vdW-DF2 predicts that a neutral selenium vacancy in Cs2SeCl6 (cesium hexachloroselenate(IV)) [Fm-3m] (36-atom host supercell, chemical potentials taken from the elemental phases) (remark: doubtful: it includes the strain energy of another functional's geometry) has a defect formation enthalpy ΔH_f of 4.60 eV.